First-principles data

In (101) coating on Ga₂O₃ (0001) (corundum structure) by r2SCAN+rVV10 with HSE06 band edges → φ_Bn 1.47 eV
PdHg (101) [P4/mmm]/OsAl₂ (001) [I4/mmm] interface by r2SCAN+rVV10 with HSE06 band edges (remark: this method failed a lab check: a barrier's change between two metals on one substrate) → φ_Bn 0.433 eV, φ_Bp 0.601 eV
Al (111) [Fm-3m]/ZnTe (110) [F-43m] interface by r2SCAN+rVV10 with HSE06 band edges (remark: this method failed a lab check: a barrier's change between two metals on one substrate) → φ_Bn 1.12 eV, φ_Bp 0.917 eV
film of HfN on GaAs (110) by r2SCAN with HSE06 band edges (remark: this method failed a lab check: a barrier's change between two contacts on one III–V crystal; this method failed a lab check: a barrier's change between two nitrides or other such compounds on Si or Ge) → φ_Bn 0.775 eV, φ_Bp 0.451 eV
film of Ca on BP (110) by r2SCAN with HSE06 band edges (remark: this method failed a lab check: a barrier's change between two contacts on one III–V crystal; this method failed a lab check: a barrier's change between two nitrides or other such compounds on Si or Ge) → φ_Bn 1.29 eV, φ_Bp 0.653 eV
W on InAlAs2(110) by r2SCAN with HSE06 band edges (remark: this method failed a lab check: a barrier's change between two contacts on one III–V crystal; this method failed a lab check: a barrier's change between two nitrides or other such compounds on Si or Ge) → φ_Bn 0.396 eV, φ_Bp 0.964 eV
film of V₃Si on Ge (110) by r2SCAN with HSE06 band edges → φ_Bn 0.561 eV, φ_Bp 0.0915 eV
Hf₃Ge₂ (110) [P4/mbm]/CsS (101) [Immm] interface by r2SCAN+rVV10 with HSE06 band edges (remark: this method failed a lab check: a barrier's change between two metals on one substrate) → φ_Bn 0.696 eV, φ_Bp 2.01 eV